DFT results

C grain boundary diffusion along the Σ9 (114)[1-10] symmetric tilt boundary in fcc Ir | RPBE (remark: the same calculation in r2SCAN missed its lab check) | interstitial C E_m ∥ [1-10]: 0.64 eV | interstitial C E_m ∥ [22-1]: 2.12 eV